Crystal & Space group & Functional & ρ × λ (worst axis) [×10⁻¹⁶ Ω m²] \\
\hline
Y4CSeS2 & P2/m & DFT-r2SCAN & 33.4 \\
Zn$_{3}$AgCu & Pnma & DFT-r2SCAN & 10.5 \\